| Crystal | Symmetry | Method | Result |
|---|---|---|---|
| Zn2PtY2 | C2/m | r2SCAN | average Bader volume of Y 16.9 Å^3; average Bader volume of Pt 28.2 Å^3; average Bader volume of Zn 22.2 Å^3 |
| PdFr2F5 | P4/mmm | r2SCAN | nearest-neighbour bond length d(Pd–F) 1.96 angstrom; nearest-neighbour bond length d(Fr–F) 3.20 angstrom |